Simulation summary

The reaction Zr* + 4 F* + CH3COOH(g) → ZrF3(CH3COO)(g) + HF(g) at the added Zr atom (originally bonded to 6 F) on β-ZrF4(100) with one added ZrF4 unit (1.54 nm² cell) was studied in rev-vdW-DF2//r2SCAN+rVV10 (remark: r2SCAN+rVV10 missed its lab check on which materials etch), where its ΔE_rxn per atom removed (overall reaction) equals 1.50 eV. The reaction Hf* + 4 F* + 3 C2H6(g) → Hf vacancy + HfF(C2H5)3(g) + 3 HF(g) at a top Hf atom (originally bonded to 6 F) on non-crystalline HfOF2 (1.39 nm² cell) was studied in HSE06-D3(BJ)//r2SCAN+rVV10 (remark: r2SCAN+rVV10 missed its lab check on which materials etch; one site of one small amorphous model), where its ΔE_rxn per atom removed (overall reaction) equals 9.68 eV. The reaction Zr* + 4 F* + 2 HCOOH(g) → ZrF2(HCOO)2(g) + 2 HF(g) at the added Zr atom (originally bonded to 6 F) on β-ZrF4(100) slab with one ZrF4 unit added (1.54 nm² cell) was studied in r2SCAN+rVV10 (remark: this method missed its lab check on which materials etch), where its ΔE_rxn per atom removed (overall reaction) equals 2.42 eV. Within r2SCAN+rVV10, the reaction Al* + 3 F* + CF3COOH(g) → Al vacancy + AlF2(CF3COO)(g) + HF(g) at a top Al atom (originally bonded to 5 F) on (01-12) surface of α-AlF3 at its pentacoordinate site (1.92 nm² cell) (remark: this method missed its lab check on which materials etch) is found to have a ΔE_rxn per atom removed (overall reaction) of 5.46 eV. The reaction Sc* + 3 F* + en(g) → Sc vacancy + ScF3(en)(g) (en = ethylenediamine) at a top Sc atom (originally bonded to 5 F) on fivefold site of ScF3(100) (1.62 nm² cell) was studied in ωB97M-V//r2SCAN+rVV10 (remark: not checked against measurements; includes a rearrangement of the surface; the vacancy's form may be peculiar to r2SCAN+rVV10), where its ΔE_rxn per atom removed (overall reaction) equals 3.28 eV. Within r2SCAN+rVV10, the reaction Hf* + 4 F* + 4 H2O(g) → Hf vacancy + Hf(OH)4(g) + 4 HF(g) at a top Hf atom (originally bonded to 6 F; already out on the surface, 6.3 Å from its lattice site) on fluorinated monoclinic HfO2(-111), with 18.3 F per nm² (in a rebuilt form of the surface, 1.31 nm² cell) (remark: this method missed its lab check on which materials etch; the surface has many rebuilt forms, and lower ones may exist; the surface is metastable, as it has a lower form) is found to have a ΔE_rxn per atom removed (overall reaction) of 4.86 eV. The etch reaction SnO2(s) + 4 CH3SH(g) → Sn(SCH3)4(g) + 2 H2O(g) of bulk SnO2 in P42/mnm was studied in HSE06-D3(BJ)//r2SCAN+rVV10 (remark: only r2SCAN+rVV10 has a lab check's verdict), where its ΔE_rxn per atom removed (overall reaction) equals -0.06 eV. Within HSE06-D3(BJ)//r2SCAN+rVV10, the etch reaction CaF2(s) + 2 HNMe2(g) → Ca(NMe2)2(g) + 2 HF(g) of bulk solid phase of CaF2 in Fm-3m (remark: only r2SCAN+rVV10 has a lab check's verdict) is found to have a ΔE_rxn per atom removed (overall reaction) of 7.81 eV. The reaction Zn* + 2 Cl* + Htfac(g) → Zn vacancy + ZnCl(tfac)(g) + HCl(g) (tfac = trifluoroacetylacetonate) at a top Zn atom (originally bonded to 4 Cl) on δ-ZnCl2(100) (1.82 nm² cell) was studied in ωB97M-V//r2SCAN+rVV10 (remark: r2SCAN+rVV10 missed its lab check on which materials etch), where its ΔE_rxn per atom removed (overall reaction) equals 2.62 eV. The reaction Sn* + 4 F* + 3 HNMe2(g) → Sn vacancy + SnF(NMe2)3(g) + 3 HF(g) at a top Sn atom (originally bonded to 6 F) on SnF4(001) surface (1.65 nm² cell) was studied in HSE06-D3(BJ)//r2SCAN+rVV10 (remark: r2SCAN+rVV10 missed its lab check on which materials etch), where its ΔE_rxn per atom removed (overall reaction) equals 5.35 eV. The etch reaction LiF(s) + 2 THF(g) → LiF(THF)2(g) of bulk solid phase of LiF in Fm-3m was studied in r2SCAN+rVV10, where its ΔE_rxn per atom removed (overall reaction) equals 1.35 eV. The reaction Al* + 3 HCl(g) + 2 N2H4(g) → Al vacancy holding 3 H + AlCl3(N2H4)2(g) at a top Al atom (originally bonded to 3 O) on pristine α-Al2O3(0001) (1.37 nm² cell) was studied in rev-vdW-DF2//r2SCAN+rVV10 (remark: not checked against measurements), where its ΔE_rxn per atom removed (overall reaction) equals -3.90 eV. Within HSE06-D3(BJ)//r2SCAN+rVV10, the reaction Mg* + 2 HCl(g) + NMe3(g) → Mg vacancy holding 2 H + MgCl2(NMe3)(g) at a top Mg atom (originally bonded to 5 O) on clean MgO(100) slab (1.41 nm² cell) (remark: not checked against measurements) is found to have a ΔE_rxn per atom removed (overall reaction) of -0.11 eV. The reaction Mn* + 2 Cl* + NH3(g) → Mn vacancy + MnCl(NH2)(g) + HCl(g) at a top Mn atom (originally bonded to 5 Cl) on MnCl2(10-14) surface (1.58 nm² cell) was studied in ωB97M-V//r2SCAN+rVV10 (remark: r2SCAN+rVV10 missed its lab check on which materials etch), where its ΔE_rxn per atom removed (overall reaction) equals 4.43 eV. The reaction Co* + 2 F* + 2 Sn(acac)2(g) → Co vacancy + Co(acac)2(g) + 2 SnF(acac)(g) at a top Co atom (originally bonded to 5 F) on CoF2(110) (1.25 nm² cell) was studied in HSE06-D3(BJ)//r2SCAN+rVV10 (remark: r2SCAN+rVV10 missed its lab check on which materials etch; another spin state is close in energy), where its ΔE_rxn per atom removed (overall reaction) equals 2.17 eV. Within RPBE//r2SCAN+rVV10, the reaction Y* + 3 HCl(g) + en(g) → Y vacancy holding 3 H + YCl3(en)(g) (en = ethylenediamine) at a top Y atom (originally bonded to 5 O) on bare bixbyite Y2O3(111) (1.94 nm² cell) (remark: not checked against measurements) is found to have a ΔE_rxn per atom removed (overall reaction) of -2.48 eV.